Calculated properties

GGA-PBEsol gives tetragonal MoCuAl₂ (P4/mmm, #123) an atomic volume of 14 A^3/atom. GGA-PBEsol gives monoclinic Ca₂Au₂Ga₃Al (Cm, #8) (under uniaxial strain of +2.4% in the [100] direction) an atomic volume of 20 A^3/atom. EAM (force field) gives orthorhombic Fe₃Co₂PdNi₆ (Pmm2, #25) an atomic volume of 12 A^3/atom. r²SCAN predicts that tetragonal Ca₂HfO₄ (I4/mmm, #139) (at a pressure of 15 GPa) has an atomic volume of 13 A^3/atom.